Calculated properties

r²SCAN predicts that a neutral manganese monovacancy in C38-type MnAlGe (24-atom cell) has an average nearest-neighbor outward relaxation at the defect site of -0.036 angstrom and a displacement d_max of the most displaced host atom of 0.081 angstrom.
r²SCAN gives a neutral platinum monovacancy in BaPtN (P42/mmc, No. 131) (24-atom cell) an average nearest-neighbor outward relaxation at the defect site of 0.038 angstrom and a displacement d_max of the most displaced host atom of 0.055 angstrom.
r²SCAN gives a neutral Si-on-Ti antisite (next to 3 Ni, 7 Si and 2 Ti) in HfTi3Ni3Si5 (Pm) (24-atom cell) (remark: doubtful: a label or description may not fit the structure that was computed) an average nearest-neighbor outward relaxation at the defect site of 0.029 angstrom.
r²SCAN gives a neutral bromine monovacancy (4-fold site) in Na2CdBr4 (Cmmm, No. 65) (28-atom cell) an average nearest-neighbor outward relaxation at the defect site of 0.025 angstrom and a displacement d_max of the most displaced host atom of 0.243 angstrom.
r²SCAN predicts that a neutral manganese monovacancy in BaYMn4P4 (P4/mmm, No. 123) (40-atom cell) (remark: doubtful) has an average nearest-neighbor outward relaxation at the defect site of 0.005 angstrom and a displacement d_max of the most displaced host atom of 0.088 angstrom.
r²SCAN predicts that a neutral gallium monovacancy in V3GaN (Cmcm, No. 63) (30-atom cell) has an average nearest-neighbor outward relaxation at the defect site of -0.088 angstrom and a displacement d_max of the most displaced host atom of 0.156 angstrom.
r²SCAN predicts that neutral antisite indium on the phosphorus sublattice (next to 2 Al and 2 In) in In2Al2N3P (Pm, No. 6) (32-atom cell) has an average nearest-neighbor outward relaxation at the defect site of 0.192 angstrom and a displacement d_max of the most displaced host atom of 0.250 angstrom.
r²SCAN gives a neutral palladium monovacancy (12-fold site) in ZrPd5Ga (P4/mmm, No. 123) (28-atom cell) an average nearest-neighbor outward relaxation at the defect site of -0.030 angstrom and a displacement d_max of the most displaced host atom of 0.031 angstrom.